Calculated properties

Calculations on an O atom (neighbours Ga at 1.83 Å (which has 4 O), Ga at 1.86 Å (3 O), Zn at 1.97 Å (4 O); 3.02 Å from the defect) at an O vacancy (charge 0; the missing O was bonded to 1 In, 1 Ga and 1 Zn; nearest metals Zn at 1.3 Å, Ga at 2.0 Å, In at 2.4 Å, Ga at 3.2 Å and Ga at 3.5 Å) in a-InGaZnO4 (cooling rate 270 K/ps) (spectral broadening 1 eV, measured ZnO peak used as the energy calibration standard) with LAK with a full core hole on r2SCAN geometries (remark: such values missed their lab check; a learned potential made the glass) yield an onset energy of the oxygen K-edge NEXAFS spectrum at the 0.25 Mb level of 531.98 eV, an O K-edge XAS centroid (528–548 eV) of 538.70 eV, a X-ray absorption peak energy Ep (O K edge, 1st of 2 peaks) of 535.8 eV and an absorption peak position E_peak at the O K edge (peak 2 of 2) of 537.4 eV.